DFT results

## Ge, Al–vacancy pair, ground-state configuration in each charge state
DD-r²SCAN results
ε(2-/3-) − Ev: 0.36 eV
dε(-2/-3)/dP, referenced to the VBM: 11 meV/GPa
∂(E_CBM − ε(-2/-3))/∂P: 38 meV/GPa

## N vacancy close to the GaN(0001)/HfO₂ interface, 3.5 Å deep in GaN from interface 2, the N-polar (000-1) face of GaN in contact with HfO₂, 4-fold Ga coordinated
DFT-HSE06 results
remark: one site in one model; this method missed its lab check
isotropic HFCC (69Ga) of the atom with the largest spin population, charge state 0: 1440.4 MHz

## amorphous In-Zn-O with In:Zn = 1:2, O atom (neighbours Zn at 1.89 Å (which has 4 O), Zn at 1.93 Å (3 O), Zn at 2.00 Å (4 O), Zn at 2.24 Å (4 O); 2.97 Å from the defect) at an O vacancy holding one H (charge +1; as H on metal; the missing O was bonded to 4 Zn; nearest metals Zn at 1.9 Å, Zn at 1.9 Å, Zn at 2.4 Å, Zn at 3.1 Å and Zn at 3.2 Å)
LAK ΔSCF on r²SCAN geometries results
remark: not checked against measurements; a learned potential made the glass; without the cell's charged background, about 0.2 eV higher per unit of positive charge
ΔEB(O 1s) with respect to the pristine-film O average: 0.02 eV

## Mg on Hf's site in a stack of monoclinic HfO2(010) between TiN(001) electrodes with 7.5 more O per nm², 3.1 Å from the electrode's outer plane at interface 1, in the monoclinic HfO2, at a site bonded to 7 O, 9.4×10¹³ per cm²
DFT-r2SCAN results
remark: one site in one model
Bader electrons gained by the electrode from the defect: -0.67
length of the shortest bond formed by the Mg atom, with O: 2.020 Å
Bader effective charge of the Mg atom (negative = electrons gained): 1.77 e